* HfAl [Cmcm], Hf-Al divacancy: r²SCAN + transition-state theory with r²SCAN vibrations (remark: this method missed its lab check on diffusion in compounds; a lower path may exist) log10 of the defect's own diffusion coefficient in cm²/s at 300 °C (along c) -10.0
* Al3V intermetallic [I4/mmm], Al(i) defect, D0₂₂ phase: r²SCAN + transition-state theory with r²SCAN vibrations (remark: this method missed its lab check on diffusion in compounds; uses lower magnetic states in which it wasn't relaxed) log10 of the defect's own diffusion coefficient in cm²/s at 300 °C (in the basal plane) -9.8
* Al3Li intermetallic [Pm-3m], Al(i) defect: RPBE + transition-state theory with r²SCAN vibrations (remark: the same calculation in r2SCAN missed its lab check on diffusion in compounds; its lowest form is Al on Li's site plus Li interstitial; the barrier is too low for transition-state theory; an unusually small prefactor, for which the harmonic approximation is untested) log10 of the defect's own diffusion coefficient in cm²/s at 300 °C -1.4
* Ni5Al3 intermetallic [Cmmm], substitutional Ni on the Al sublattice paired with a single Al vacancy, with lattice parameters ordered a < b: RPBE + transition-state theory with r²SCAN vibrations (remark: the same calculation in r2SCAN missed its lab check on diffusion in compounds; a lower path may exist; a lower form of the defect may exist) log10 of the defect's own diffusion coefficient in cm²/s at 300 °C (along b) -17.0
* Al2Ca intermetallic [Fd-3m], V(Ca) defect: r²SCAN + transition-state theory with r²SCAN vibrations (remark: this method missed its lab check on diffusion in compounds) log10 of the defect's own diffusion coefficient in cm²/s at 300 °C -8.0
* silicon vacancy on the silicon-terminated (110) face of B20-type RhSi, unreconstructed, termination with the lowest surface energy: r²SCAN + transition-state theory with r²SCAN vibrations (remark: this method missed its lab check on pure metals' adatoms) log10 of the defect's own diffusion coefficient in cm²/s at 300 °C (along [001]) -16.9, log10 of the surface mass-transport diffusivity δD in cm³/s at 100 °C (along [001], stoichiometric crystal) -42.6, log10 of the surface mass-transport diffusivity δD in cm³/s at 300 °C (along [001], stoichiometric crystal) -31.2, log10 of the surface mass-transport diffusivity δD in cm³/s at 400 °C (along [001], stoichiometric crystal) -28.1
* Si vacancy defect on the CuAl2-type Ta2Si(110) surface terminated by both Si and Ta atoms, unreconstructed, termination with the lowest surface energy: RPBE + transition-state theory with r²SCAN vibrations (remark: the same calculation in r2SCAN missed its lab check on pure metals' adatoms; its lowest form is Ta vacancy plus Ta on Si's site; this ideal face wouldn't be stable in equilibrium) log10 of the defect's own diffusion coefficient in cm²/s at 300 °C (along [001]) -9.4, log10 of the surface mass-transport diffusivity δD in cm³/s at 100 °C (along [001], stoichiometric crystal) -38.5, log10 of the surface mass-transport diffusivity δD in cm³/s at 300 °C (along [001], stoichiometric crystal) -28.5, log10 of the surface mass-transport diffusivity δD in cm³/s at 400 °C (along [001], stoichiometric crystal) -25.7
* Al monovacancy on the Al termination of D022-type Al3Ti(001), unreconstructed, termination with the lowest surface energy: PBEsol + transition-state theory with r²SCAN vibrations (remark: the same calculation in r2SCAN missed its lab check on pure metals' adatoms) log10 of the defect's own diffusion coefficient in cm²/s at 300 °C -4.4, log10 of the surface mass-transport diffusivity δD in cm³/s at 100 °C (stoichiometric crystal) -22.0, log10 of the surface mass-transport diffusivity δD in cm³/s at 300 °C (stoichiometric crystal) -17.5, log10 of the surface mass-transport diffusivity δD in cm³/s at 400 °C (stoichiometric crystal) -16.2
* hafnium silicide (HfSi2) [Cmcm], substitutional Hf on the Si sublattice paired with a single Si vacancy: r²SCAN + transition-state theory with r²SCAN vibrations (remark: this method missed its lab check on diffusion in compounds) log10 of the defect's own diffusion coefficient in cm²/s at 300 °C (along a) -14.3
* Ni adatom on Al/Ni-terminated D513 Ni2Al3(11-20), without surface reconstruction: PBEsol + transition-state theory with r²SCAN vibrations (remark: the same calculation in r2SCAN missed its lab check on pure metals' adatoms; this ideal face wouldn't be stable in equilibrium) log10 of the defect's own diffusion coefficient in cm²/s at 300 °C (along [001]) -23.2, log10 of the surface mass-transport diffusivity δD in cm³/s at 100 °C (along [001], stoichiometric crystal) -47.1, log10 of the surface mass-transport diffusivity δD in cm³/s at 300 °C (along [001], stoichiometric crystal) -33.9, log10 of the surface mass-transport diffusivity δD in cm³/s at 400 °C (along [001], stoichiometric crystal) -30.3
* IrSi [Pnma], interstitial Si: RPBE + transition-state theory with r²SCAN vibrations (remark: the same calculation in r2SCAN missed its lab check on diffusion in compounds; the perfect crystal would probably distort at 0 K; the crystal distorts easily, so it may depend on the cell) log10 of the defect's own diffusion coefficient in cm²/s at 300 °C (along b) -7.3
* ruthenium silicide (Ru2Si) [Pnma], substitutional Si on the Ru sublattice paired with a single Ru vacancy: PBEsol + transition-state theory with r²SCAN vibrations (remark: the same calculation in r2SCAN missed its lab check on diffusion in compounds; a lower path may exist) log10 of the defect's own diffusion coefficient in cm²/s at 300 °C (along c) -16.5
* nickel silicide (Ni3Si) [Pm-3m], Ni(i) defect: RPBE + transition-state theory with r²SCAN vibrations (remark: the same calculation in r2SCAN missed its lab check on diffusion in compounds; uses lower magnetic states in which it wasn't relaxed) log10 of the defect's own diffusion coefficient in cm²/s at 300 °C -4.5
* Al3Ni [Pnma], Ni on Al's site paired with one Al vacancy: r²SCAN + transition-state theory with r²SCAN vibrations (remark: this method missed its lab check on diffusion in compounds; its lowest form is Ni vacancy plus 2 × Ni on Al's site; a lower path may exist) log10 of the defect's own diffusion coefficient in cm²/s at 300 °C (along a) -11.5
* cobalt silicide (CoSi) [P2_13], Co(i) defect: RPBE + transition-state theory with r²SCAN vibrations (remark: the same calculation in r2SCAN missed its lab check on diffusion in compounds) log10 of the defect's own diffusion coefficient in cm²/s at 300 °C -12.3
* CoSi2 [Fm-3m], interstitial Co: RPBE + transition-state theory with r²SCAN vibrations (remark: the same calculation in r2SCAN missed its lab check on diffusion in compounds; the vibrations may not be converged with the k-points) log10 of the defect's own diffusion coefficient in cm²/s at 300 °C -21.9
* Al3Zr [I4/mmm], Al-Zr divacancy, D023 structure: RPBE + transition-state theory with r²SCAN vibrations (remark: the same calculation in r2SCAN missed its lab check on diffusion in compounds; a lower path may exist) log10 of the defect's own diffusion coefficient in cm²/s at 300 °C (along c) -23.4
* Al adatom on Al-terminated θ-CuAl2(211), unreconstructed, termination with the lowest surface energy: RPBE + transition-state theory with r²SCAN vibrations (remark: the same calculation in r2SCAN missed its lab check on pure metals' adatoms; this ideal face wouldn't be stable in equilibrium) log10 of the defect's own diffusion coefficient in cm²/s at 300 °C (across [-111]) -7.2, log10 of the surface mass-transport diffusivity δD in cm³/s at 100 °C (across [-111], stoichiometric crystal) -21.4, log10 of the surface mass-transport diffusivity δD in cm³/s at 300 °C (across [-111], stoichiometric crystal) -16.8, log10 of the surface mass-transport diffusivity δD in cm³/s at 400 °C (across [-111], stoichiometric crystal) -15.6
* Zr2Si [I4/mcm], interstitial Si: r²SCAN + transition-state theory with r²SCAN vibrations (remark: this method missed its lab check on diffusion in compounds) log10 of the defect's own diffusion coefficient in cm²/s at 300 °C (along c) -6.9
* Os2Al3 [I4/mmm], Al on Os's site paired with one Os vacancy: r²SCAN + transition-state theory with r²SCAN vibrations (remark: this method missed its lab check on diffusion in compounds; a lower path may exist; uses lower magnetic states in which it wasn't relaxed) log10 of the defect's own diffusion coefficient in cm²/s at 300 °C (along c) -28.8
* V_Cu at the fcc Cu(110) surface, without surface reconstruction: PBEsol + transition-state theory with r²SCAN vibrations (remark: the same calculation in r2SCAN missed its lab check on pure metals' adatoms) log10 of the defect's own diffusion coefficient in cm²/s at 300 °C (along [-110]) -8.0, log10 of the surface mass-transport diffusivity δD in cm³/s at 100 °C (along [-110]) -23.4, log10 of the surface mass-transport diffusivity δD in cm³/s at 300 °C (along [-110]) -18.7, log10 of the surface mass-transport diffusivity δD in cm³/s at 400 °C (along [-110]) -17.4
* Al adatom on the Al/Rh-terminated (211) surface of CsCl-type RhAl, without surface reconstruction: RPBE + transition-state theory with r²SCAN vibrations (remark: the same calculation in r2SCAN missed its lab check on pure metals' adatoms; this ideal face wouldn't be stable in equilibrium) log10 of the defect's own diffusion coefficient in cm²/s at 300 °C (along [01-1]) -12.0, log10 of the surface mass-transport diffusivity δD in cm³/s at 100 °C (along [01-1], stoichiometric crystal) -29.0, log10 of the surface mass-transport diffusivity δD in cm³/s at 300 °C (along [01-1], stoichiometric crystal) -22.4, log10 of the surface mass-transport diffusivity δD in cm³/s at 400 °C (along [01-1], stoichiometric crystal) -20.6
* Al adatom on Al-terminated D019 Al3Y(10-11), unreconstructed, termination with the lowest surface energy: RPBE + transition-state theory with r²SCAN vibrations (remark: the same calculation in r2SCAN missed its lab check on pure metals' adatoms; this ideal face wouldn't be stable in equilibrium) log10 of the defect's own diffusion coefficient in cm²/s at 300 °C (across [010]) -8.3
* hafnium silicide (HfSi) [Pnma], V(Si) defect: PBEsol + transition-state theory with r²SCAN vibrations (remark: the same calculation in r2SCAN missed its lab check on diffusion in compounds) log10 of the defect's own diffusion coefficient in cm²/s at 300 °C (along c) -31.8
* NbSi2 [P6222], Si on Nb's site paired with one Nb vacancy: RPBE + transition-state theory with r²SCAN vibrations (remark: the same calculation in r2SCAN missed its lab check on diffusion in compounds; a lower path may exist) log10 of the defect's own diffusion coefficient in cm²/s at 300 °C (in the basal plane) -37.5
* Al2Y [Fd-3m], Al-Y divacancy: RPBE + transition-state theory with r²SCAN vibrations (remark: the same calculation in r2SCAN missed its lab check on diffusion in compounds) log10 of the defect's own diffusion coefficient in cm²/s at 300 °C -9.1
* ScAl intermetallic [Pm-3m], Sc(i) defect: PBEsol + transition-state theory with r²SCAN vibrations (remark: the same calculation in r2SCAN missed its lab check on diffusion in compounds; its lowest form is Sc on Al's site plus Al interstitial; a lower path may exist) log10 of the defect's own diffusion coefficient in cm²/s at 300 °C -11.5
* PdAl intermetallic [P2_13], Al(i) defect: PBEsol + transition-state theory with r²SCAN vibrations (remark: the same calculation in r2SCAN missed its lab check on diffusion in compounds; its lowest form is Al on Pd's site plus Pd interstitial; the barrier is too low for transition-state theory) log10 of the defect's own diffusion coefficient in cm²/s at 300 °C -4.4
* extra Al atom adsorbed on the terminating Al layer of CsCl-type RuAl(111), unreconstructed, termination with the lowest surface energy: RPBE + transition-state theory with r²SCAN vibrations (remark: the same calculation in r2SCAN missed its lab check on pure metals' adatoms; this ideal face wouldn't be stable in equilibrium; uses lower magnetic states in which it wasn't relaxed) log10 of the defect's own diffusion coefficient in cm²/s at 300 °C -9.4
* nickel silicide (NiSi) [Pnma], Si(i) defect: r²SCAN + transition-state theory with r²SCAN vibrations (remark: this method missed its lab check on diffusion in compounds; its lowest form is Si on Ni's site plus Ni interstitial) log10 of the defect's own diffusion coefficient in cm²/s at 300 °C (along b) -11.9
* Al monovacancy on the Al termination of D022-type Al3Hf(112), topmost atoms moved to the most favorable positions found, as-cut periodicity retained: PBEsol + transition-state theory with r²SCAN vibrations (remark: the same calculation in r2SCAN missed its lab check on pure metals' adatoms; its lowest form is Hf vacancy plus Hf on Al's site) log10 of the defect's own diffusion coefficient in cm²/s at 300 °C (across [11-1]) -10.6, log10 of the surface mass-transport diffusivity δD in cm³/s at 100 °C (across [11-1], stoichiometric crystal) -35.4, log10 of the surface mass-transport diffusivity δD in cm³/s at 300 °C (across [11-1], stoichiometric crystal) -26.5, log10 of the surface mass-transport diffusivity δD in cm³/s at 400 °C (across [11-1], stoichiometric crystal) -24.0
* scandium silicide (ScSi) [Cmcm], V_Sc-V_Si divacancy: r²SCAN + transition-state theory with r²SCAN vibrations (remark: this method missed its lab check on diffusion in compounds; uses lower magnetic states in which it wasn't relaxed) log10 of the defect's own diffusion coefficient in cm²/s at 300 °C (along c) -13.8